r2SCAN+rVV10 predicts that boron nitride (BN) [P6_3/mmc] (hexagonal layered structure, (0001) plane sheared in [2-1-10], with the other stresses fully relaxed) has a volume strain εV under 1.4% applied shear strain of 0.0 %, a volume strain εV under 3.5% applied shear strain of 0.1 %, a volume strain εV under 7% applied shear strain of 0.4 %, a volume strain εV under 8.8% applied shear strain of 0.5 %, a volume strain εV under 10.5% applied shear strain of 0.7 % and a volume strain εV under 12.2% applied shear strain of 0.9 %.
CCSD(T)//ωB97X-D3(BJ) gives the protonolysis reaction MoF6(g) + PH3(g) → Mo(PH2)F5(g) + HF(g) (remark: the same calculation in ωB97M-V missed its lab check on activation energies; its basis overbinds saddles with such heavy atoms, so the barrier is probably too low) an enthalpy barrier at 298 K with respect to the free reactants on the singlet potential energy surface of 126.3 kJ/mol.
PBE0-D3(BJ)/SMD//B3LYP-D4 predicts that acid hydrolysis of the Si–N bond in the SiCN cluster model SiF3-N(CH3)2 by aqueous H3O⁺ (3 added explicit waters, c(etchant) = 1 mol/L, associative path instead of the lowest path located) (remark: this method missed its lab check; ωB97M-V's Si-N barriers are far below those from measured etch rates) has a Gibbs free energy barrier at 25 °C (largest rise from the reactants or any preceding minimum) of 51.6 kJ/mol.
r2SCAN gives vacancy-assisted Na migration in tantalum monocarbide (TaC) [Fm-3m] (at a Ta lattice site with a paired Ta vacancy, rich limits bounded by the pure elements or by spontaneously forming vacancies, no competing compounds included) (remark: this method missed its lab check; diffusion in real samples may be far faster) an Ea for diffusion, equilibrium cv, Ta-rich of 8.07 eV and an Ea for diffusion, equilibrium cv, C-rich of 7.44 eV.
BEEF-vdW on rev-vdW-DF2 geometries predicts that an ordered monolayer of the amine C6H7N (R-NH2 → RNH2*, R = phenyl) on pristine ZrN(100) (areal density 3.82 nm⁻², 2-molecule supercell) (remark: this kind of calculation missed its lab check; such changes were mostly too negative) has a Φ_coated − Φ_uncoated of -0.46 eV.
r2SCAN predicts that a single Cl atom inserted into amorphous Ir45Ta55 (in a single cell, at the most stable site, nearest Ta atoms at 2.41, 2.42, 2.49, 2.52, 2.52, 2.69 Å, bare DFT energy without ZPE) (remark: not checked against measurements; the glass itself settled at a site, which makes this unsure; a most stable site has a host atom moved to another place, and a lower one may have been missed; a learned potential made the glass) has a solution energy per atom at the most stable site relative to Cl2 gas of 0.44 eV.
PBE0-D3(BJ)//ωB97X-D3(BJ) gives the pre-reaction complex of the gas-phase ligand exchange PtF6 + Al(CH3)2Cl → PtClF5 + Al(CH3)2F (total spin 1) (remark: not checked against measurements; strong spin-orbit coupling is left out) a ΔH_298 with respect to the isolated reactants of -320.5 kJ/mol.
r2SCAN on HSE06 geometries predicts that the (Ti_Hf + Zr_Hf) complex in o-hafnia [Pca2_1] (charge -1, spin 1/2, about C1 symmetry, nucleus: O with 2 Hf at 2.01 to 2.10 Å and 1 Ti at 2.11 Å, 2.11 Å from the atom with the most spin) (remark: the electron may be partly the host's own; in a test radical the isotropic part was over 25% off the all-electron value) has an a_iso(¹⁷O) of 1.14 MHz and an electron–nuclear dipolar coupling constant T for ¹⁷O (A∥ = A_iso + 2T) of -1.24 MHz.